DFT results

F–Si(O)(O)–O–Si(CH2)–CH3 dimers at +1% strain by PBE => strain and crowding energy 1.47 eV per dimer, ionisation energy 4.62 eV